* Sc₂ZnPd (space group #225): DFT-PBEsol density of states within about 0.2 eV of the Fermi energy 0.639 states/eV per atom, Fermi velocity averaged over the Fermi surface 4.560 10⁵ m/s, direction-averaged Drude plasma frequency 4.630 eV, direction-averaged ρλ 11.63 10⁻¹⁶ Ω m²
* SrMgPtGe2 (space group I-4m2), +0.75% biaxial strain in the (001) plane: hybrid DFT (HSE06) density of states within about 0.2 eV of the Fermi energy 0.270 states/eV per atom, energy difference ΔE with respect to the unstrained lattice 0.988 meV/atom, mean in-plane stress σ_∥ (positive = tensile) 1.027 GPa
* Mg₂Li (space group #15): HISS density of states within about 0.2 eV of the Fermi energy 0.360 states/eV per atom
* Ti₂CN (space group #194): BEEF-vdW density of states within about 0.2 eV of the Fermi energy 0.408 states/eV per atom
* PdIrGe₂ (space group #26): DFT-PBEsol density of states within about 0.2 eV of the Fermi energy 0.185 states/eV per atom, Voigt–Reuss–Hill shear modulus 77.26 GPa, VRH-averaged elastic modulus E 201.1 GPa, isotropic Poisson ratio (VRH) 0.301, speed of sound (longitudinal, polycrystalline) 4.797 km/s, isotropic aggregate V_S 2.557 km/s
* ZrPt₂Cu (space group #139), lattice parameters set to TiPt₂Cu values: DFT (r2SCAN) density of states within about 0.2 eV of the Fermi energy 0.336 states/eV per atom, Fermi velocity averaged over the Fermi surface 6.181 10⁵ m/s
* TaNb2Cr2Mo (space group Cmmm), +2.4% biaxial strain in the (010) plane: SCAN density of states within about 0.2 eV of the Fermi energy 0.803 states/eV per atom
* ZrAgGa2 (space group P4/mmm), at 3 GPa: rev-vdW-DF2 density of states within about 0.2 eV of the Fermi energy 0.357 states/eV per atom, Fermi velocity averaged over the Fermi surface 6.273 10⁵ m/s
* CmNi₂ (space group #227): optPBE-vdW (remark: not the ground state) density of states within about 0.2 eV of the Fermi energy 0.434 states/eV per atom, DOS spin polarization near E_F -2.37 %, largest single-site spin moment (m_max) 6.633 Bohr magnetons
* VPt₂Ga (space group #225), lattice parameters set to VNi₂Ga values: DFT-PBEsol density of states within about 0.2 eV of the Fermi energy 1.094 states/eV per atom, Fermi velocity averaged over the Fermi surface 2.960 10⁵ m/s, DOS spin polarization near E_F 19.70 %, largest single-site spin moment (m_max) 0.837 Bohr magnetons
* AuPdSb (space group #216): rSCAN density of states within about 0.2 eV of the Fermi energy 0.456 states/eV per atom, Fermi velocity averaged over the Fermi surface 8.366 10⁵ m/s
* MgHf₃N₄ (space group #221), +3.6% [001]/[110] shear strain: DFT (LDA) density of states within about 0.2 eV of the Fermi energy 0.147 states/eV per atom, energy difference ΔE with respect to the unstrained lattice 7.694 meV/atom, shearing stress (τ) 6.362 GPa
* Mg4LaY (space group F-43m): DFT (LDA) density of states within about 0.2 eV of the Fermi energy 1.134 states/eV per atom
* Sc₃As₂S (space group #164): DFT-PBEsol density of states within about 0.2 eV of the Fermi energy 0.297 states/eV per atom, Voigt–Reuss–Hill shear modulus 63.55 GPa, VRH-averaged elastic modulus E 156.2 GPa, C11 175.1 GPa, C12 48.23 GPa, C13 64.80 GPa
* ZrSi2 (space group Cmcm), -2% biaxial strain in the (001) plane: OFR2 density of states within about 0.2 eV of the Fermi energy 0.202 states/eV per atom, energy difference ΔE with respect to the unstrained lattice 10.81 meV/atom, mean in-plane stress σ_∥ (positive = tensile) -5.406 GPa
* MnCuGa (space group #194): HSEsol density of states within about 0.2 eV of the Fermi energy 0.319 states/eV per atom, DOS spin polarization near E_F -41.41 %, largest single-site spin moment (m_max) 4.143 Bohr magnetons